Computed values

Sc2SnP (scandium tin phosphide) (Cmcm) by PBEsol => bulk modulus K 86 GPa
SnPbGe2 (tin lead germanide) (P3m1) by PET-OMat-S (machine-learned potential) => bulk modulus K 40 GPa
ScSi (Pnma) by r2SCAN => bulk modulus K 107 GPa
PbCd2Te3 (lead cadmium telluride) (Cc) by r2SCAN => bulk modulus K 25 GPa
Sc4As3Se (Pm-3m) by LDA => bulk modulus K 101 GPa
CuAu-ordered copper gallium disulfide by r2SCAN => bulk modulus K 87 GPa [expt.: CuGaS2 (chalcopyrite, I-42d): bulk modulus = 97 GPa]
HfNb2Se5Te (Cm) by rVV10 => bulk modulus K 39 GPa
BiSbSe5Sn2 (Cm) by PBEsol => bulk modulus K 40 GPa
MgAu5Al (P4/mmm) by PBEsol => bulk modulus K 129 GPa
silver bismuth tungstate (P-1) by r2SCAN => bulk modulus K 91 GPa
BeCd2Se3 (Cc) by PBEsol => bulk modulus K 59 GPa
SSe5Ti3 (P31m) by HSE06+D3(BJ) => bulk modulus K 47 GPa
B2BaGeO6 (R-3) by PBEsol => bulk modulus K 119 GPa
Ti2ZrVGe2 (titanium zirconium vanadium germanide) (P-4m2) by HSE06 => bulk modulus K 138 GPa
LiScSSe (Cc) by PET-OMat-S (machine-learned potential) => bulk modulus K 33 GPa
Sc-Ti-Mo compound ScTiMo4 (F-43m) by HSE06 => bulk modulus K 194 GPa
BaFeCoP2 (barium iron cobalt phosphide) (I-4m2) by PBEsol => bulk modulus K 102 GPa
Al2AsIn2PSb2 (Fmm2) by PBEsol => bulk modulus K 57 GPa
AsBGaN (P-6m2) by rev-vdW-DF2 => bulk modulus K 69 GPa
Sr-Pd-Cu compound Sr2PdCu (R3m) by PBEsol => bulk modulus K 26 GPa
CaHfN2 (I-42d) by MACE-MPA-0+D3(BJ) (machine-learned potential) (remark: doubtful: it relaxed to a cell whose proportions differ from the given one's by over 8%) => bulk modulus K 119 GPa
BeZn2S3 (beryllium zinc sulfide) (P3m1) by PBEsol => bulk modulus K 84 GPa
Nb-V-Ru compound Nb4VRu (P4/mmm) by PBEsol => bulk modulus K 209 GPa
SrZnOTe (P63mc) by PBEsol => bulk modulus K 52 GPa